Vacancy-mediated migration of Re in Ti2AlN [P63/mmc] (replacing aluminum, with an aluminum-site vacancy as its partner) was studied in r2SCAN (remark: this method missed its lab check), where its Q at fixed vacancy concentration equals 1.18 eV. A surface Al atom (bonded to 6 O; 1.7 Å below the adsorbate-free surface's top heavy atom) beside reacted HCl (split into Cl (on Al) and H (on O)) on hydroxylated (1-102)-oriented α-Al2O3 slab with 4.1 singly coordinated and 4.1 bridging OH groups per nm² (adsorption density 0.82 nm⁻²) was studied in r2SCAN ΔSCF on r2SCAN+rVV10 geometries (remark: its lab check passed, but had no case like this; its calibration, in a metal, may not carry over; other products may be lower), where its binding energy Eb of the aluminum 2p3/2 level with respect to the vacuum level of the surface without adsorbates (calibrated to one measured line) equals 79.21 eV. Within HSE06 on r2SCAN geometries, an O atom (bonded to 1 In and 2 Ga; 2.88 Å from the defect) at an O vacancy (charge +2; the missing O was bonded to 3 Ga; nearest metals Ga at 2.1 Å, Ga at 2.3 Å, Ga at 2.7 Å, Ga at 2.7 Å and Ga at 3.8 Å) in amorphous ternary oxide containing indium and gallium in a mole ratio of 1 to 5 (remark: such values missed their lab check; a learned potential made the glass) is found to have a NQCC C_Q for ¹⁷O of -3.90 MHz. Within rev-vdW-DF2, the elementary step HCHO* → HCO* + H* on F-covered Rh(111) with 11.9 preadsorbed F atoms per nm² (periodic surface cell of 1.01 square nanometres) (remark: this method missed its lab check on clean surfaces' barriers; an adsorbed state may be short-lived; the barrier may be too high, as the path starts above the reactants' lowest state; only an estimate, as no saddle converged) is found to have an Ea,rev (from separately adsorbed products) of 0.31 eV. Within r2SCAN, an ordered alloy with B substituting for 1 of 8 In atoms in InP [F-43m] (In7BP8 (F-43m), uncharged cell, pure shear stress on (111) along [11-2], other stresses zero) is found to have a change in volume when sheared to 1.4% strain of 0.0 %, a change in volume when sheared to 3.5% strain of 0.0 %, a change in volume when sheared to 7% strain of -0.1 %, a change in volume when sheared to 10.5% strain of -0.3 %, a change in volume when sheared to 14% strain of -0.6 % and a change in volume when sheared to 17.5% strain of -0.9 %. An O atom (bonded to 3 In and 1 Zn; 3.59 Å from the defect) at an O vacancy (charge +2; the missing O was bonded to 3 In; nearest metals In at 2.0 Å, In at 2.5 Å, In at 3.4 Å, In at 3.5 Å and In at 3.7 Å) in amorphous In-Zn oxide (In:Zn = 2:1) was studied in r2SCAN (remark: such values missed their lab check; a learned potential made the glass), where its NQCC C_Q for ¹⁷O equals 2.21 MHz and its quadrupolar asymmetry parameter ηQ equals 0.77. single Re atom on free-standing ML 1H-MoSe2 with one empty Se column (in its adsorbed configuration) was studied in r2SCAN+rVV10 (remark: this method missed its lab check), where its d⊥ from the sheet mid-plane equals 1.35 Å. Within RPBE//r2SCAN+rVV10, the reaction O(g) → O(surface) on monolayer-H-terminated 4H-SiC(000-1), one H per surface C atom, after adsorbing 2.0 O per nm² (in-plane supercell area: 0.98 nm2) (remark: r2SCAN+rVV10 missed its lab check on metals; a rebuilt layer, which a real surface needn't reach; on the hexagonally stacked one of this polytype's two terraces) is found to have a coverage-averaged reaction energy, 0 → this coverage of -4.59 eV. Within r2SCAN with semicore states, an O atom (bonded to 2 Ga and 1 Zn at 1.81 to 2.27 Å) in amorphous ternary oxide containing gallium and zinc in a mole ratio of 1 to 1 (non-defective cell, melt-quench realization 7) (remark: such values missed their lab check; a learned potential made the glass; the sign means little, as η is near 1) is found to have a NQCC C_Q for ¹⁷O of 4.51 MHz. Within r2SCAN, Sn_Mg in MgO [Fm-3m] (net spin moment: 1 μB for charge +1, 0 μB for charge 0) (remark: one charge is never the lowest (negative U)) is found to have a generalized coordinate change ΔQ, charge states +1/0 of 1.22 amu^½ Å and a max. atomic displacement, +1/0 of 0.11 Å. bond scission in Mo(NH2)(PF3)2* to give Mo(PF3)2* and NH2* on a β-Mo2N(001) slab terminated by Mo and N atoms was studied in RPBE//rev-vdW-DF2, where its transition-state energy relative to the adsorbed reactant equals 0.76 eV. Within ωB97X-D3(BJ), the gas-phase ligand exchange SiH2(CH3)2 + SiH4 → SiH3CH3 + SiH3CH3 is found to have a ΔS_rxn at 298 K and 1 bar of 9.1 J/(mol K) and a vibrational zero-point term in ΔrH of 1.8 kJ/mol. An O atom (bonded to H and O; donating an H bond to O) of intact adsorbed H2O2 on ZrO2(-111) (monoclinic, hydroxylated, bridging OH at 4.5 nm⁻²) (adsorption density 0.75 nm⁻²) was studied in r2SCAN ΔSCF on r2SCAN+rVV10 geometries (remark: its lab check passed, but had no case like this; at best metastable, as a reacted form is lower; a bond of the surface opens), where its initial-state O 1s chemical shift referenced to the substrate signal equals 1.76 eV. Within HSE06-D3(BJ)//r2SCAN+rVV10, the etch step Br2(g) → Br (on 1 Hf and 1 O) + Br (on 2 Hf), with the surface's Hf-O formed, and Hf-O parted (Br2 breaking its Br-Br bond) on HfO2(001) (monoclinic phase, bare surface) (in-plane supercell area: 1.06 nm2) (remark: not checked against measurements; a higher saddle may lie on the way; the saddle covers only a later part of the step; the saddle covers only part of the step; the surface is metastable, as it has a lower form) is found to have a reverse activation energy of 0.47 eV. The reaction CH3* + H* → CH4(g) (recombinative desorption) at two top atoms that face each other across a trough (Ge-CH3 and Ge-H) on otherwise H-covered Si(110) (1.25 nm² cell) was studied in r2SCAN+rVV10, where its ΔZPE‡ from the initial state of the path equals -0.11 eV. Within HSE06, a C atom (bonded to 3 Si at 1.78 Å; 2.0 Å from the defect's centre; 3.2 Å into the 4H-SiC from the interface at the C face (000-1) of 4H-SiC) at a Si vacancy (charge -3; spin moment 1 μB; 3.8 Å into the 4H-SiC from the interface at the C face (000-1) of 4H-SiC) in a stack of SiO2 on the polar faces of 4H-SiC (remark: one small model of the interface) is found to have a ground-state intrinsic atomic orbital (IAO) charge on the carbon atom of -1.18 e. A Zn atom (bonded to 4 O at 1.94 to 2.05 Å) (the higher in coupling of 2 such) in amorphous ternary oxide containing indium and zinc in a mole ratio of 1 to 5 (non-defective cell, melt-quench realization 3) was studied in r2SCAN with semicore states (remark: such values missed their lab check; a learned potential made the glass), where its ⁶⁷Zn C_Q equals 18.5 MHz. Within ωB97M-V/C-PCM//B3LYP-D4, the aqueous cleavage of the Si-Si bond of Si(OH)3-SiH2PH2 (a cluster model of phosphorus-doped silicon) by water (associative pathway in pure water, 3 extra explicit H2O) (remark: this method missed its lab check) is found to have a Gibbs free energy of activation ΔG‡ at 25 °C for the greatest climb from the reactants or any previously reached minimum of 99.9 kJ/mol and a decadic logarithm of the Eyring–Polanyi rate per bond in s⁻¹ at 25 °C in neat water of -4.7. Within LAK on r2SCAN geometries, Si3Ge (space group P-4m2) in which Mn replaces 2.08% of the Si atoms (7.5×10²⁰ cm⁻³) (ordered alloy host, neutral dopants in a periodic supercell, site with 2 Si and 2 Ge neighbors, lattice fixed at undoped r2SCAN values, C2v site, without spin-orbit coupling) (remark: not checked against measurements; another form is close in energy, and other methods may prefer it; its carriers are neither clearly free nor bound; the valence band edge is ill-defined) is found to have a shift due to doping of the lowest-energy majority-spin level arising from the splitting of the valence band maximum (VBM) of -0.542 eV, a spectral weight carried by the lowest level split from the top of the valence band, for majority spin of 18 %, a doping-induced energy shift of the second-lowest VBM sublevel, majority spin of -0.362 eV, a VBM spectral weight in the second lowest of its split levels (majority spin) of 28 %, an energy shift on doping of the third-lowest valence-band-edge state, majority spin of 0.440 eV and a majority-spin weight of the third-lowest level split from the VBM of 31 %. Within r2SCAN molecular dynamics, a recoiling O atom in Si2N2O (sinoite structure, axes c < b < a, bonded to 2 Si, 200-atom cell at 0 K, kicked about 3° off [001], 79° from pointing at a bonded neighbour, on a line that passes 0.2 Å from the O atom 4.8 Å ahead, one trajectory after a recoil of 17.2 eV) (remark: may be off, as a trajectory didn't conserve energy well) is found to have a minimum O–Si pair separation r_min attained in the simulation box of 1.50 Å and a minimum Si–Si distance reached in the cell of 2.29 Å. Hf_Al-Ge_Al in 2H-AlN (charge +1, spin 1/2, about C1 symmetry, nucleus: Al with 4 N at 1.88 to 1.90 Å, 5.3 Å from the atom with the most spin) was studied in r2SCAN on HSE06 geometries (remark: this charge is never the stable one), where its ²⁷Al quadrupolar coupling constant equals 2.46 MHz and its Voronoi spin population of the atom equals 0.005 electrons. Within r2SCAN, vacancy-mediated migration of Co in HfC [Fm-3m] (replacing carbon, with a carbon-site vacancy as its partner) (remark: not checked against measurements) is found to have an impurity–vacancy binding energy (positive if attractive) of 0.14 eV. Pt_Ge in Ge4SeS3 [P-1] (ordered alloy, 2i, first shell of 2 S plus 1 Se averaging 2.48 Å, optimal growth conditions for this defect, elemental-referenced chemical potentials -1.48 eV for Pt and 0 eV for Ge) was studied in r2SCAN+rVV10 with HSE06 band edges (remark: not checked against measurements), where its formation energy at the VBM for charge state +1 equals 2.11 eV, its formation energy at the VBM for charge state 0 equals 2.27 eV, its formation energy at the VBM for charge state -1 equals 3.02 eV, its formation energy at the VBM for charge state -2 equals 3.76 eV, its formation energy at the VBM for charge state -4 equals 6.97 eV and its formation energy for EF in the middle of the band gap equals 2.14 eV. A Zn atom (bonded to 4 O; 3.81 Å from the defect) at an O vacancy (charge +2; the missing O was bonded to 3 In; nearest metals In at 2.3 Å, In at 2.5 Å, In at 3.0 Å, In at 3.6 Å and In at 3.7 Å) in amorphous ternary oxide containing indium and zinc in a mole ratio of 5 to 1 was studied in LAK on r2SCAN geometries (remark: such values missed their lab check; a learned potential made the glass; includes a lasting rearrangement of the glass), where its ⁶⁷Zn C_Q equals -26.3 MHz. an Sc atom inserted into amorphous Si2N2O (+2 charge state, Fermi level at the middle of the gap, averaged over supercells using the most stable site in each) was studied in PBEsol on r2SCAN geometries (remark: not checked against measurements; a learned potential made the glass; charge or spin leaves the guest in some cells; the guest binds to a flaw of the glass in some cells; the glass settled further in some cells), where its solution energy relative to bulk Sc equals -0.02 eV and its solution energy relative to a free scandium atom equals -4.55 eV. Within r2SCAN+rVV10, MoO2Cl2(ads) on clean Nb(110) (non-dissociative adsorption, θ = 0.81 nm⁻²) (remark: partly dissociated, with a bond stretched by over 18%) is found to have a surface distortion energy of 0.62 eV, a molecular deformation energy on adsorption of 9.38 eV, an adsorbate-slab interaction energy, excluding deformation energies of -17.66 eV, a nonlocal dispersion contribution to the adsorption energy of -0.70 eV, a change in vibrational zero-point energy (ZPE) due to adsorption of -0.01 eV and a highest adsorbate harmonic frequency of 478 1/cm. Within ωB97M-V/SMD//B3LYP-D4, the aqueous oxidation of the Ge-Ge bond of Ge(OH)2-Ge on an edge of a ten-atom cage cut from germanium and capped with H, as on a (100) face (a cluster model of germanium) by H2O2 (+3 explicit H2O, 1 M etchant, 1-step oxidation) (remark: this method missed its lab check; ωB97M-V's barriers for Ge and SiGe are far above those from measured etch rates) is found to have a contribution of the gas-phase electronic energy to Δ‡G at T = 25 °C of -1.0 kJ/mol, a continuum solvation contribution to the Gibbs energy of activation at 25 °C of 73.8 kJ/mol, a ZPE contribution to ΔG‡ at 25 °C of -0.3 kJ/mol, a ΔH‡_thermal (25 °C, excl. ZPE) of -2.1 kJ/mol and an entropy correction (-TΔS) to the Gibbs activation energy at 25 °C of 60.6 kJ/mol. The band of the in-plane vibration of H bonded to three Ru (the higher in wavenumber of 2 such; one mode per cell) at the reacting site before the step C5H5* + H* → CpH (earlier: CpH dissociates at a bond to H) on clean Ru(0001) (slab model with a cell area of 1.0 nm²) was studied in rev-vdW-DF2 (remark: such values missed their lab check in r2SCAN+rVV10), where its harmonic wavenumber equals 875 1/cm. Within binary-encounter-Bethe (BEB) theory on G0W0 levels//ωB97X-D3(BJ), gaseous RuO2H2 (name: dihydridodioxoruthenium) (remark: not checked against measurements) is found to have a total ionisation cross section σ_ion for 100 eV electrons of 8.56 Å², a total ionisation cross section σ_ion for 200 eV electrons of 7.29 Å², a total ionisation cross section σ_ion for 500 eV electrons of 4.55 Å² and a total ionisation cross section σ_ion for 1000 eV electrons of 2.82 Å². Within binary-encounter-Bethe (BEB) theory on G0W0 levels//ωB97X-D3(BJ), gaseous TiCp (name: (cyclopentadienyl)titanium) (remark: not checked against measurements; a ground state's spin is unsure) is found to have a maximum total electron ionization cross section σ_max of 16.9 Å² and an electron impact energy at maximum σ_ion of 66 eV. Ga at the coincidence interface of Cu(111) with N-terminated WC-type TaN(0001) (one solute atom per 0.66 nm², matched at 4:3 surface cells, rotated by 30°, TaN strained by -0.6% and -0.6%) was studied in r2SCAN (remark: not checked against measurements; an idealized interface, with no sites tried inside the TaN; the fracture surfaces are metastable), where its E_seg,FS (solute, bulk Cu substitutional site to TaN fracture surface, negative if bound) equals -0.46 eV. perovskite BaTiO3 with 2 N substituting for O and 1 O vacancy per 8 formula units (lowest-energy configuration found, zero stress, space group P1, pseudocubic axes with a ≤ b ≤ c) was studied in LDA (remark: not checked against measurements; the cell is polar, so this may be a frozen ferroelectric's response; includes local shifts around the defects), where its ionic dipole moment per unit volume from formal charges equals 14.3 μC/cm².